Calculations on CaPbTi2O6 (P4mm) (+2.4% uniaxial strain along [110]) with GLLB-SC yield a calculated energy band gap of 3.60 eV.
With HSEsol, we obtain for ZnSiN2 (P3m1) a calculated energy band gap of 2.01 eV.
Calculations on BiAsSe2Te (R3m) with DFT (PBE) yield a calculated energy band gap of 0.42 eV.
Calculations on zinc-blende InSb (F-43m) (-0.5% uniaxial strain along [001]) with LAK (remark: doubtful: so small a gap may close between the k-points) yield a calculated energy band gap of 0.03 eV. As measured, unstrained InSb (sphalerite, F-43m) has a band gap of 0.18 eV (at Γ).